Calculated properties

HSE06 hybrid DFT gives the (100) MoTi3C4 surface (I4/mmm, no. 139) (8.6 Å slab) a density of states within about 0.2 eV of the Fermi level of 0.174 states/eV per atom.